{"formula": "CaLaPTe", "sg": "R3m", "case": "(11-20) surface, 19.5 Å film", "xc": "PBEsol", "surface energy σ [J/m^2]": 0.95}
{"formula": "(111)-oriented L12 ScRh₃ surface", "case": "6.7 Å film", "xc": "rVV10", "remark": "doubtful: it includes the strain energy of another functional's geometry", "surface energy σ [J/m^2]": 2.10}
{"formula": "(110)-oriented ZrTaRu surface", "sg": "No. 107", "case": "11.3 Å film", "xc": "rev-vdW-DF2", "remark": "doubtful: it includes the strain energy of another functional's geometry", "surface energy σ [J/m^2]": 2.43}
{"formula": "Ca5ZnO6", "sg": "C2/m", "case": "(010) surface, 10.0 Å film", "xc": "rigid-ion Morse (force field)", "surface energy σ [J/m^2]": 1.43}